Computed values

ZrIn2I6 (No. 128)
functional: r²SCAN+rVV10
remark: the crystal is unstable
energy required to liberate iodine as a solid: 0.97 eV per I atom